Simulation summary

crystal & case & method & remark & result \\
\hline
CH3C(CH)CH2* fragmentation step giving CH3CCH2* + CH* on a TiN(100) slab with an N/Ti mixed termination & - & rev-vdW-DF2 & this method missed its lab check & activation energy (Ea) relative to the adsorbed reactant state 1.63 eV \\
reaction TaCp(CO)* → Ta(CO)* + (Cp)* on Si-terminated TaSi2(10-12) & - & r²SCAN+rVV10//rev-vdW-DF2 & the same calculation in rev-vdW-DF2 missed its lab check; the surface itself rearranges; the barrier may be too low, as DFT didn't follow the whole path; a much lower path may exist; DFT didn't follow the whole path & activation energy (Ea) relative to the adsorbed reactant state 3.74 eV \\
CH2CHCH(CH2)O* → CH2CH(O)CHCH* + H* on Ir(111) & - & r²SCAN+rVV10//rev-vdW-DF2 & the same calculation in rev-vdW-DF2 missed its lab check & activation energy (Ea) relative to the adsorbed reactant state 0.53 eV \\
Mo(NH2)Cl3*-to-Mo(HCl)(NH)Cl2* conversion on Mo/N-terminated beta-Mo2N(001) & - & optB88-vdW//rev-vdW-DF2 & the same calculation in rev-vdW-DF2 missed its lab check & activation energy (Ea) relative to the adsorbed reactant state 2.82 eV \\
acac ligand loss from Al(acac)* to give Al* + acac* on Ru(10-15) & acac: acetylacetonate & r²SCAN+rVV10//rev-vdW-DF2 & the same calculation in rev-vdW-DF2 missed its lab check; the barrier may be too low, as DFT didn't follow the whole path & activation energy (Ea) relative to the adsorbed reactant state 1.20 eV \\
MoOCl2* → MoCl2* + O* on the Si-terminated Mo5Si3(110) surface & - & optB88-vdW//rev-vdW-DF2 & the same calculation in rev-vdW-DF2 missed its lab check & activation energy (Ea) relative to the adsorbed reactant state 0.81 eV \\
CH3CH2OH* → CH3CHOH* + H* on Rh(111) & - & RPBE//rev-vdW-DF2 & - & activation energy (Ea) relative to the adsorbed reactant state 0.73 eV; transition-state level on the energy profile, with the gas-phase reactant as zero 0.78 eV \\
the reaction CH3C(CH2)(CH3)N* → CH3C(CH3)N* + CH2* on Mo(111) & - & optB88-vdW//rev-vdW-DF2 & the same calculation in rev-vdW-DF2 missed its lab check & activation energy (Ea) relative to the adsorbed reactant state 0.70 eV \\
the reaction CH3C(CH2)(CH3)N* → CH3C(CH)(CH3)N* + H* on Si-terminated hexagonal MoSi2(10-11) & - & r²SCAN+rVV10//rev-vdW-DF2 & the same calculation in rev-vdW-DF2 missed its lab check & activation energy (Ea) relative to the adsorbed reactant state 1.09 eV \\
reaction Ir(acac)(CO)* → Ir(CO)* + acac* on Al/Ir-terminated IrAl(110) & acac: acetylacetonate & optB88-vdW//rev-vdW-DF2 & the same calculation in rev-vdW-DF2 missed its lab check; the barrier may be far too high, as the path may not begin at the reactant's lowest pose & activation energy (Ea) relative to the adsorbed reactant state 0.71 eV \\
CCHCHCHCO* dissociation into CHCHCHC* and CO* on Ni(111) & - & optB88-vdW//rev-vdW-DF2 & the same calculation in rev-vdW-DF2 missed its lab check & activation energy (Ea) relative to the adsorbed reactant state 0.49 eV \\
PtSi(011) surface reaction cyclo[C(CH3)(SiI2)CHCHCHCH]* → cyclo[C(CH3)(SiI)CHCHCHCH]* + I* (silicon termination, unit cell with b < a < c) & - & r²SCAN+rVV10//rev-vdW-DF2 & the same calculation in rev-vdW-DF2 missed its lab check; the saddle has no imaginary mode on a rigid slab & activation energy (Ea) relative to the adsorbed reactant state 0.57 eV \\
*CCHCHCHC → *CCHCHCC + *H on the Al/Co-terminated CoAl(110) facet & - & rev-vdW-DF2 & this method missed its lab check & activation energy (Ea) relative to the adsorbed reactant state 1.83 eV \\
Al(CH3)3Br* → Al(CH3)3* + Br* on the Al-terminated Al3Ta(110) surface & - & rev-vdW-DF2 & this method missed its lab check; only an estimate, as no saddle converged & activation energy (Ea) relative to the adsorbed reactant state 0.29 eV \\
reaction Al(C2H5)* → Al* + C2H5* on Al-terminated γ-TiAl(110) & - & r²SCAN+rVV10//rev-vdW-DF2 & the same calculation in rev-vdW-DF2 missed its lab check; the slab's lower magnetic state isn't used & activation energy (Ea) relative to the adsorbed reactant state 1.34 eV \\
cyclo[CH2CH2CH2CHCH]* → cyclo[CH2CH2CHCHCH]* + H* on Si-terminated C54-TiSi2(111) & - & RPBE//rev-vdW-DF2 & the reactant is unbound in this method, so this means little & activation energy (Ea) relative to the adsorbed reactant state 1.03 eV \\